First-principles data

## NaBa3Ta2O9 in P-3m1
GGA-PBEsol results
D(E) averaged from about 0.4 eV below to about 0.4 eV above EF: 0.651 states/eV per atom

## Y2Co6Al3B in P-6m2
mTASK results
D(E) averaged from about 0.4 eV below to about 0.4 eV above EF: 0.557 states/eV per atom
electron spin polarization in an energy window around EF: -16.45 %
max. atomic spin moment ms: 1.314 μB

## Ir4Cu5Al3 in P3m1
r2SCAN+rVV10 results
D(E) averaged from about 0.4 eV below to about 0.4 eV above EF: 0.505 states/eV per atom

## ordered LaPdZn₀.₅Cd₀.₅ in P3̄m1
r²SCAN results
D(E) averaged from about 0.4 eV below to about 0.4 eV above EF: 0.703 states/eV per atom

## Sn₃Ge₂Si in P3m1, biaxially strained by +1.5% in the (0001) plane, cell otherwise fixed
GGA-PBEsol results
D(E) averaged from about 0.4 eV below to about 0.4 eV above EF: 0.157 states/eV per atom
ΔE vs. the undeformed cell: 4.372 meV per atom
average of the two in-plane principal stresses (tension taken as positive): 1.701 GPa

## Ge₃Sn₈C in P3m1, (0001) biaxial strain, ε = +3%
GGA-PBEsol results
D(E) averaged from about 0.4 eV below to about 0.4 eV above EF: 0.197 states/eV per atom
ΔE vs. the undeformed cell: 14.26 meV per atom
average of the two in-plane principal stresses (tension taken as positive): 2.641 GPa

## ScZrP₂ in Fd3̄m
r²SCAN results
D(E) averaged from about 0.4 eV below to about 0.4 eV above EF: 0.346 states/eV per atom
energy relative to the ordered R3̄m structure: -0.051 meV per atom

## silver aluminum telluride (AgAlTe₂) in Cm
GGA-PBEsol results
remark: doubtful: it relaxed to a cell whose proportions differ from the given one's by over 8%
D(E) averaged from about 0.4 eV below to about 0.4 eV above EF: 0.185 states/eV per atom
energy relative to the ordered I4̄2d structure: 106.6 meV per atom